DFT results

Crystal  Symmetry  System  Method  Remark  Result
Zr5C3Sn2  #12  -  GGA-PBEsol  -  average DOS within approximately ±0.4 eV of the Fermi level 0.297 states/eV per atom
ordered In0.625Al0.375P  #8  neutral indium vacancy (VIn) (site 3 of 5), simulation box of 32 atoms  GGA-PBEsol  doubtful: the moment doesn't fit the electron count, so bands are partly filled on this k-mesh  total spin magnetic moment of the cell 1.162 μB; highest spin magnetic moment among all atomic sites 0.290 μB
Pt7Cu4  #2  neutral antisite copper on the platinum sublattice (CuPt) (site 2 of 4), simulation box of 33 atoms  r²SCAN  -  average DOS within approximately ±0.4 eV of the Fermi level 0.810 states/eV per atom
CsF2  #139  neutral fluorine vacancy (VF) (5-fold site), simulation box of 30 atoms  GGA-PBEsol  -  total spin magnetic moment of the cell 1 μB; highest spin magnetic moment among all atomic sites 0.508 μB
Pd3Au  #139  (100) facet, film 9.8 angstroms in thickness  r²SCAN+SOC  doubtful: it includes the strain energy of another functional's geometry  surface energy σ 1.65 J/m²
V2NiSi2  #12  -  GGA-PBEsol  -  Debye temperature (elastic) 543.5 K
Au12In3Sb  #42  -  HSE06  -  computed band-gap energy 0.00 eV
Cu2HgSiSeTe3  #8  -  GGA-PBEsol  without LO-TO splitting  top zone-centre optical mode 365 cm^-1